r2SCAN ΔSCF on r2SCAN+rVV10 geometries run on germanium (100) surface (2×1) whose dimers each carry one hydrogen atom and one OH group, with all the groups on the same side of the row, O atom (in C5H2F6O2; bonded to H and C; accepting an H bond from O, donating an H bond to O) of reacted hexafluoroacetylacetone (enol) (turned into C5H3F6O3 (with OH from the slab, on Ge)), adsorbate coverage of 0.78 per nm² (remark: not checked against measurements; other products may be lower) finished: core-level O 1s binding-energy shift (relative to O bonded to H and C in gaseous Hhfac) = -2.11 eV, initial-state part of the O 1s shift (relative to O bonded to H and C in gaseous Hhfac) = -0.84 eV, final-state (screening) part of the O 1s shift (relative to O bonded to H and C in gaseous Hhfac) = -1.27 eV
HSE06 ΔSCF on r2SCAN geometries run on cuprite cuprous oxide, Cl(O)–V(Cu) pair, charge 0, atom: O with 3 Cu at 1.81 Å, 1.7 Å from the defect (remark: such values missed their lab check) finished: core-level O 1s binding-energy shift (relative to the perfect crystal) = -1.45 eV
r2SCAN ΔSCF on HSE06 geometries run on Al2O3 on SiO2 (both amorphous), O atom (bonded to 2 Si at 1.59 to 1.62 Å with an angle of 143°; 3.4 Å from the defect's centre; 1.0 Å into the amorphous SiO2 from the interface) at interstitial H (charge +1; 2.3 Å into the amorphous SiO2 from the interface) in a stack (remark: atoms' shifts narrowly missed their lab check; one small model of the interface; includes a wider rearrangement of the stack) finished: core-level O 1s binding-energy shift (relative to the same atom without the defect) = 0.41 eV
r2SCAN ΔSCF on HSE06 geometries run on orthorhombic Hf0.5Zr0.5O2(100) on amorphous SiO2, O atom (bonded to 2 Zr at 2.08 to 2.41 Å and 2 Hf at 2.16 to 2.30 Å; 2.3 Å from the defect's centre; 5.2 Å into the orthorhombic Hf0.5Zr0.5O2 from the interface) at an O vacancy (charge +2; 4.5 Å into the orthorhombic Hf0.5Zr0.5O2 from the interface) in a stack (remark: atoms' shifts narrowly missed their lab check; one small model of the interface; the alloy is an ordered stand-in; includes a wider rearrangement of the stack) finished: core-level O 1s binding-energy shift (relative to the mean line inside the orthorhombic Hf0.5Zr0.5O2 without the defect) = 0.83 eV
PBEsol ΔSCF on r2SCAN geometries run on amorphous HfO2 between TiN(001) electrodes, O atom (bonded to 3 Hf at 1.97 to 2.28 Å; 2.5 Å from the defect's centre; 4.2 Å into the amorphous HfO2 from the electrode's outer plane) at an O vacancy (2.2 Å into the amorphous HfO2 from the electrode's outer plane) in a stack (remark: atoms' shifts narrowly missed their lab check; one small model of the interface; the stack has a lower, rebuilt form; includes a wider rearrangement of the stack; atoms move off their sites; the shift's zero is unsure by a few tenths of an eV) finished: core-level O 1s binding-energy shift (relative to the mean line 3 to 5.5 Å from the metal in the amorphous HfO2 without the defect) = 0.44 eV, initial-state part of the O 1s shift (relative to the mean line 3 to 5.5 Å from the metal in the amorphous HfO2 without the defect) = 0.35 eV, final-state (screening) part of the O 1s shift (relative to the mean line 3 to 5.5 Å from the metal in the amorphous HfO2 without the defect) = 0.09 eV
r2SCAN ΔSCF run on amorphous indium gallium zinc oxide with an atomic ratio of In:Ga:Zn = 5:1:3, O atom (of a hydroxyl; neighbours Zn at 2.06 Å (which has 4 O), Zn at 2.09 Å (4 O), In at 2.27 Å (4 O); H at 0.987 Å; 0.99 Å from the defect) at an O vacancy holding two H (charge +2; as one H on metal and a hydroxyl; the missing O was bonded to 2 In, 1 Ga and 1 Zn; nearest metals In at 2.2 Å, Zn at 2.2 Å, In at 2.3 Å, Ga at 2.3 Å and In at 3.4 Å) (remark: a learned potential made the glass; without the cell's charged background, about 0.2 eV higher per unit of positive charge) finished: core-level O 1s binding-energy shift (relative to its element's mean in the defect-free film) = 1.61 eV
HSE06 ΔSCF on r2SCAN geometries run on indium zinc oxide (amorphous, 5 In per 1 Zn), O atom (neighbours In at 2.08 Å (which has 6 O), In at 2.09 Å (5 O), In at 2.17 Å (5 O); 2.35 Å from the defect) at interstitial H (charge -1; as H on metal; nearest metals Zn at 1.7 Å, In at 1.9 Å, In at 2.3 Å, In at 3.1 Å and In at 3.4 Å) (remark: not checked against measurements; a learned potential made the glass; usually not the lowest form at this charge; without the cell's charged background, about 0.2 eV higher per unit of positive charge) finished: core-level O 1s binding-energy shift (relative to its element's mean in the defect-free film) = -0.45 eV
r2SCAN ΔSCF run on amorphous indium gallium zinc oxide with an atomic ratio of In:Ga:Zn = 1:2:1, O atom (neighbours Ga at 1.87 Å (which has 5 O), Ga at 1.88 Å (3 O), In at 2.08 Å (5 O); 2.57 Å from the defect) at an O vacancy (charge 0; the missing O was bonded to 1 In and 2 Ga; nearest metals Ga at 1.6 Å, Ga at 1.6 Å, In at 2.9 Å, Ga at 3.1 Å and Zn at 3.1 Å) (remark: not checked against measurements; a learned potential made the glass) finished: core-level O 1s binding-energy shift (relative to its element's mean in the defect-free film) = -0.07 eV
r2SCAN ΔSCF run on amorphous In-Ga-Zn oxide (In:Ga:Zn = 4:1:1), O atom (neighbours Zn at 1.97 Å (which has 4 O), In at 2.10 Å (5 O), In at 2.10 Å (5 O), In at 2.38 Å (4 O); 2.32 Å from the defect) at an O vacancy holding two H (charge 0; as two H on metals; the missing O was bonded to 3 In; nearest metals In at 2.1 Å, In at 2.2 Å, In at 2.2 Å, In at 3.0 Å and In at 3.4 Å) (remark: not checked against measurements; a learned potential made the glass) finished: core-level O 1s binding-energy shift (relative to its element's mean in the defect-free film) = 0.29 eV
r2SCAN ΔSCF run on indium gallium oxide (amorphous, 1 In per 5 Ga), O atom (of a hydroxyl; neighbours Ga at 1.85 Å (which has 4 O), In at 2.12 Å (6 O); H at 1.019 Å; 1.02 Å from the defect) at interstitial H (charge +1; as a hydroxyl; nearest metals Ga at 2.4 Å, Ga at 2.5 Å, In at 2.5 Å, Ga at 2.7 Å and Ga at 3.3 Å) (remark: a learned potential made the glass; without the cell's charged background, about 0.2 eV higher per unit of positive charge) finished: core-level O 1s binding-energy shift (relative to its element's mean in the defect-free film) = 0.69 eV
RPBE ΔSCF on r2SCAN+rVV10 geometries run on bare Cu(100), O atom (bonded to O, and to 2 Cu of the surface; one of 2 alike) of intact adsorbed O2, coverage 0.99 per nm² (remark: not checked against measurements) finished: core-level O 1s binding-energy shift (relative to O bonded to 2 H in gaseous H2O, after adding the adsorbate-free surface's work function) = -5.04 eV
r2SCAN ΔSCF run on indium gallium oxide (amorphous, 1 In per 2 Ga), O atom (neighbours Ga at 1.84 Å (which has 4 O), In at 2.03 Å (4 O), In at 2.23 Å (4 O); 3.54 Å from the defect) at an O vacancy (charge 0; the missing O was bonded to 1 In and 2 Ga; nearest metals In at 1.6 Å, Ga at 1.7 Å, Ga at 2.4 Å, Ga at 3.2 Å and Ga at 3.7 Å) (remark: not checked against measurements; a learned potential made the glass) finished: core-level O 1s binding-energy shift (relative to its element's mean in the defect-free film) = -0.06 eV
r2SCAN ΔSCF run on gallium zinc oxide (amorphous, 5 Ga per 1 Zn), O atom (neighbours Ga at 1.86 Å (which has 4 O), Ga at 1.86 Å (4 O), Ga at 1.97 Å (4 O); 2.4 Å from the defect) at an O vacancy (charge 0; the missing O was bonded to 3 Ga; nearest metals Ga at 1.4 Å, Ga at 1.6 Å, Ga at 2.0 Å, Ga at 2.8 Å and Zn at 3.1 Å) (remark: not checked against measurements; a learned potential made the glass) finished: core-level O 1s binding-energy shift (relative to its element's mean in the defect-free film) = 0.19 eV
r2SCAN ΔSCF run on monoclinic zirconia (P2_1/c), C(O)–Y(Zr) pair, charge -1, on the O site with 4 Zr at 2.15 to 2.27 Å, atom: O with 2 Zr at 2.01 to 2.11 Å and 1 Y at 2.22 Å, 2.2 Å from the defect (remark: such values missed their lab check) finished: core-level O 1s binding-energy shift (relative to the same site in the perfect crystal) = -0.57 eV, core-level O 1s binding-energy shift (relative to the mean over O's sites in the perfect crystal) = -0.79 eV, initial-state part of the O 1s shift (relative to the same site in the perfect crystal) = -0.59 eV, final-state (screening) part of the O 1s shift (relative to the same site in the perfect crystal) = 0.02 eV
PBEsol ΔSCF on r2SCAN+rVV10 geometries run on (0001)-oriented β-Si3N4 with surface concentrations of 6.0 × 10¹⁴ NH2/cm² and 6.0 × 10¹⁴ NH/cm², O atom (in C2CoNO3; bonded to N) of the adsorbed product of the step Co(CO)3(NO) → Co(CO)2(NO)* + CO, adsorbate coverage of 0.67 per nm² (remark: not checked against measurements; the product may have lower forms; less sure, as electrons probably drifted into a level that the hole pulls down) finished: core-level O 1s binding-energy shift (relative to O bonded to N in gaseous Co(CO)3(NO)) = -3.22 eV
HSE06 ΔSCF on r2SCAN+rVV10 geometries run on monoclinic HfO2(001) after amination, with bridge-bonded NH2 at 3.8 nm⁻² and bridge-bonded OH at 3.8 nm⁻², O atom (bonded to H and C; donating an H bond to N, donating an H bond to O) of intact adsorbed acetylacetone (enol), adsorbate coverage of 0.95 per nm² (remark: not checked against measurements; the surface is metastable, as it has a lower form; at best metastable, as a reacted form is lower) finished: core-level O 1s binding-energy shift (relative to O bonded to H and C in gaseous Hacac) = -0.02 eV
r2SCAN ΔSCF run on zircon-type ZrSiO4, P(Si)–V(Zr) pair, charge -1, atom: O with 1 O at 1.49 Å and 1 Si at 1.70 Å, 1.9 Å from the defect (remark: such values missed their lab check; less sure, as charge may have moved towards the hole) finished: core-level O 1s binding-energy shift (relative to the perfect crystal) = 1.73 eV, final-state (screening) part of the O 1s shift (relative to the perfect crystal) = -0.12 eV
LAK ΔSCF on r2SCAN geometries run on gallium zinc oxide (amorphous, 1 Ga per 1 Zn), O atom (neighbours Ga at 1.83 Å (which has 4 O), Ga at 1.87 Å (4 O), Zn at 1.93 Å (3 O); 2.88 Å from the defect) at an O vacancy holding two H (charge 0; as two H on metals; the missing O was bonded to 2 Ga and 1 Zn; nearest metals Ga at 1.8 Å, Ga at 2.1 Å, Zn at 2.1 Å, Ga at 3.5 Å and Zn at 3.7 Å) (remark: not checked against measurements; a learned potential made the glass) finished: core-level O 1s binding-energy shift (relative to its element's mean in the defect-free film) = 0.45 eV
r2SCAN ΔSCF on r2SCAN+rVV10 geometries run on hydroxylated hexagonal La2O3(0001) with a surface OH concentration of 10.0 × 10¹⁴ cm⁻², surface O atom (bonded to 2 La, and to W of the adsorbate; 0.2 Å above the adsorbate-free surface's top heavy atom) beside the adsorbed product of the step O-H* + WF6 → O-WF5* + HF, adsorbate coverage of 0.83 per nm² (remark: its lab check passed, but had no case like this; one of several forms of this termination; the surface is metastable, as it has a lower form; the substrate's O line converged slowly; the product may have lower forms; a little less sure, as it converged slowly) finished: core-level O 1s binding-energy shift (relative to the substrate's own line) = 1.83 eV, final-state (screening) part of the O 1s shift (relative to the substrate's own line) = 0.43 eV
r2SCAN ΔSCF run on indium zinc oxide (amorphous, 1 In per 3 Zn), random atom, pristine (remark: not checked against measurements; a learned potential made the glass) finished: core-level O 1s binding-energy shift (relative to its element's mean in the defect-free film, mean over the 22 sites where it's bonded to 1 In and 3 Zn) = 0.11 eV, core-level O 1s binding-energy shift (relative to its element's mean in the defect-free film, mean over the 9 sites where it's bonded to 4 Zn) = 0.17 eV, core-level Zn 2p binding-energy shift (relative to its element's mean in the defect-free film, mean over 14 sites) = -0.02 eV, core-level Zn 2p binding-energy shift (relative to its element's mean in the defect-free film, lowest of 14 sites) = -0.40 eV, core-level Zn 2p binding-energy shift (relative to its element's mean in the defect-free film, highest of 14 sites) = 0.62 eV, scatter (1σ) of the core-level Zn 2p binding-energy shift (over 14 sites) = 0.26 eV
r2SCAN ΔSCF on r2SCAN+rVV10 geometries run on bare TiN(100), O atom (in C11H10Co2O5; bonded to C, and to Ti of the surface; O-C 1.19 Å, O-surface Ti 2.28 Å; one of 3 alike) of the adsorbed product of the step CCTBA → CO* + C11H10Co2O5* (CCTBA dissociates at its Co-C bond), coverage 0.86 per nm² (remark: not checked against measurements; the product may have lower forms) finished: core-level O 1s binding-energy shift (relative to O bonded to C in gaseous CCTBA, after adding the adsorbate-free surface's work function) = -3.81 eV, initial-state part of the O 1s shift (relative to O bonded to C in gaseous CCTBA, after adding the adsorbate-free surface's work function) = -1.76 eV, final-state (screening) part of the O 1s shift (relative to O bonded to C in gaseous CCTBA, after adding the adsorbate-free surface's work function) = -2.05 eV
PBEsol ΔSCF on r2SCAN geometries run on Mo(110)/a-SiO2/Mo(110) stack with 1.8 extra O atoms per nm², O atom (bonded to 2 Si at 1.62 Å and 1 La at 2.91 Å; bonded to the added La; 3.8 Å into the amorphous SiO2 from the electrode's outer plane) at La on Mo's site (1.6 Å into the amorphous SiO2 from the electrode's outer plane) in a stack (remark: atoms' shifts narrowly missed their lab check; one small model of the interface; the stack has a lower, rebuilt form; includes a wider rearrangement of the stack; atoms move off their sites; the shift's zero is unsure by a few tenths of an eV) finished: core-level O 1s binding-energy shift (relative to the mean line 3 to 5.5 Å from the metal in the amorphous SiO2 without the defect) = 0.62 eV, initial-state part of the O 1s shift (relative to the mean line 3 to 5.5 Å from the metal in the amorphous SiO2 without the defect) = 0.63 eV, final-state (screening) part of the O 1s shift (relative to the mean line 3 to 5.5 Å from the metal in the amorphous SiO2 without the defect) = -0.01 eV
HSE06 ΔSCF run on Si0.75Ge0.25(001) channel strained to Si with HfO2/SiO2 as gate dielectric, O atom (bonded to 2 Si at 1.65 to 1.66 Å with an angle of 160°; 2.7 Å from the defect's centre; 2.4 Å into the amorphous SiO2 from the Si0.75Ge0.25/SiO2 interface at the channel's upper face) at a Si dangling bond (backed by one Ge, one O and one Si) with added OH (charge 0; 0.2 Å into the amorphous SiO2 from the Si0.75Ge0.25/SiO2 interface at the channel's upper face) in a stack (remark: atoms' shifts narrowly missed their lab check; one small model of the interface; the alloy is an ordered stand-in) finished: core-level O 1s binding-energy shift (relative to the same atom without the defect) = 0.21 eV
PBEsol ΔSCF on r2SCAN+rVV10 geometries run on silicon (100) surface (2×1) whose dimers each carry one hydrogen atom and one NH2 group, with all the groups on the same side of the row, O atom (in O2Ru; bonded to Ru, and to Si of the surface) of reacted RuO4 (split into ORu (on Si) and 3 × O (on Si)), adsorbate coverage of 0.85 per nm² (remark: not checked against measurements; other products may be lower) finished: core-level O 1s binding-energy shift (relative to O bonded to Ru in gaseous RuO4) = -5.61 eV
r2SCAN ΔSCF run on beta-gallium oxide (C2/m), Ge(Ga)–H(i) pair, charge 0, on the Ga site with 4 O at 1.84 to 1.87 Å, atom: O with 3 Ga at 1.85 to 1.95 Å, 2.3 Å from the defect (remark: such values missed their lab check) finished: core-level O 1s binding-energy shift (relative to the same site in the perfect crystal) = -0.22 eV, core-level O 1s binding-energy shift (relative to the mean over O's sites in the perfect crystal) = -0.45 eV, initial-state part of the O 1s shift (relative to the same site in the perfect crystal) = -0.17 eV, final-state (screening) part of the O 1s shift (relative to the same site in the perfect crystal) = -0.05 eV
PBEsol ΔSCF on HSE06 geometries run on HfO2 on SiO2 (both amorphous), O atom (bonded to 3 Hf at 1.99 to 2.24 Å; 3.6 Å from the defect's centre; 3.1 Å into the amorphous HfO2 from the interface) at interstitial O (charge +2; 5.4 Å into the amorphous HfO2 from the interface) in a stack (remark: atoms' shifts narrowly missed their lab check; one small model of the interface; includes a wider rearrangement of the stack) finished: core-level O 1s binding-energy shift (relative to the same atom without the defect) = 0.13 eV, initial-state part of the O 1s shift (relative to the same atom without the defect) = 0.07 eV, final-state (screening) part of the O 1s shift (relative to the same atom without the defect) = 0.06 eV
LAK ΔSCF on r2SCAN geometries run on amorphous In-Ga-Zn oxide (In:Ga:Zn = 1:1:2), O atom (neighbours Ga at 1.87 Å (which has 4 O), Zn at 2.00 Å (4 O), In at 2.04 Å (4 O); 2.48 Å from the defect) at an O vacancy (charge +2; the missing O was bonded to 1 In, 1 Ga and 1 Zn; nearest metals In at 2.2 Å, Ga at 2.3 Å, Zn at 2.4 Å, Zn at 3.2 Å and Zn at 3.3 Å) (remark: not checked against measurements; a learned potential made the glass; without the cell's charged background, about 0.2 eV higher per unit of positive charge) finished: core-level O 1s binding-energy shift (relative to its element's mean in the defect-free film) = 0.39 eV
RPBE ΔSCF on r2SCAN+rVV10 geometries run on Ru(0001) (clean surface), O atom (bonded to C and Hf, and to Ru of the surface; one of 3 alike) of intact adsorbed Hf(OEt)4, adsorbate coverage of 0.63 per nm² (remark: not checked against measurements) finished: core-level O 1s binding-energy shift (relative to O bonded to C and Hf in gaseous Hf(OEt)4, a mean over 4 such atoms, after adding the adsorbate-free surface's work function) = -0.65 eV
r2SCAN ΔSCF run on indium zinc oxide (amorphous, 2 In per 1 Zn), O atom (of a hydroxyl; neighbours Zn at 2.00 Å (which has 4 O), In at 2.32 Å (6 O), In at 2.46 Å (6 O); H at 0.969 Å; 0.97 Å from the defect) at an O vacancy holding two H (charge +2; as one H on metal and a hydroxyl; the missing O was bonded to 1 In and 2 Zn; nearest metals Zn at 1.7 Å, In at 2.1 Å, Zn at 2.5 Å, In at 3.4 Å and In at 3.5 Å) (remark: a learned potential made the glass; without the cell's charged background, about 0.2 eV higher per unit of positive charge) finished: core-level O 1s binding-energy shift (relative to its element's mean in the defect-free film) = 2.05 eV
HSE06 ΔSCF on r2SCAN geometries run on amorphous indium gallium zinc oxide with an atomic ratio of In:Ga:Zn = 3:1:1, O atom (of those within 4 Å) whose 1s level changes most at an O vacancy (charge 0) (remark: not checked against measurements; a learned potential made the glass; some sites may ionize in a larger cell; some sites aren't minima in HSE06; some sites include a lasting rearrangement of the glass) finished: core-level O 1s binding-energy shift (relative to its element's mean in the defect-free film, mean over the 6 sites where it's bonded to 3 In) = -0.40 eV, core-level O 1s binding-energy shift (relative to its element's mean in the defect-free film, mean over the 4 sites where it's bonded to 3 In and 1 Ga) = 0.58 eV, core-level O 1s binding-energy shift (relative to its element's mean in the defect-free film, mean over the 3 sites where it's bonded to 1 In, 1 Ga and 2 Zn) = 0.37 eV
LAK ΔSCF on r2SCAN geometries run on amorphous indium gallium zinc oxide with an atomic ratio of In:Ga:Zn = 4:2:3, O atom (neighbours Ga at 1.86 Å (which has 4 O), Zn at 1.92 Å (4 O), Zn at 2.05 Å (5 O); 2.64 Å from the defect) at an O vacancy with one H 2.7 Å away (charge -1; as H on metal; the missing O was bonded to 1 In, 1 Ga and 1 Zn; the metals nearest to the vacant site are Zn at 1.8 Å, In at 1.8 Å, In at 2.8 Å, In at 2.9 Å and Ga at 3.1 Å) (remark: not checked against measurements; a learned potential made the glass; metals trap two of the electrons, and in HSE06 such forms are almost never as stable as charge +1; without the cell's charged background, about 0.2 eV higher per unit of positive charge) finished: core-level O 1s binding-energy shift (relative to its element's mean in the defect-free film) = -0.39 eV
HSE06 ΔSCF run on Si(111)–SiO2 interface model 2, O atom (bonded to 1 Si at 1.55 Å; 0.0 Å from the defect's centre; 0.8 Å into the amorphous SiO2 from the interface) at an O dangling bond (backed by one Si) (charge -1; 0.8 Å into the amorphous SiO2 from the interface) in a stack (remark: atoms' shifts narrowly missed their lab check; one small model of the interface) finished: core-level O 1s binding-energy shift (relative to the same atom without the defect) = -4.41 eV